First-principles data

formula & symmetry & system & method & result & lab value \\
\hline
orthorhombic InGa$_2$AlSb$_4$ (indium gallium aluminum antimonide) & Pmm2 & (100)-plane biaxial strain: -2.25%, cell clamped out of plane & HSE06@PBE & calculated lowest direct band-gap energy E$_{dir}$ 1.039 eV & - \\
tetragonal W$_3$MoO$_{12}$ (tungsten molybdenum oxide) & I4mm & - & PW91 & calculated bandgap 0.27 eV & - \\
Li4CaCdSn2 & R-3m & - & PBEsol & V/N 19.6 Å³/atom & - \\
beta-Ti & - & at p = 2 GPa & PBEsol & calculated bandgap 0.00 eV & Ti (β (bcc), Im-3m) at ambient pressure: band gap = 0 eV (metallic, no gap) \\